Calculated properties

We ran HSE06 on GaSb-I and found that its calculated smallest direct gap is 0.620 eV. Experimentally, it has a band gap of 0.72 eV (sphalerite, at Γ).
When trigonal O8PbS2Zn [P-3] is calculated with RS-DDH, the calculated smallest direct gap is 7.724 eV.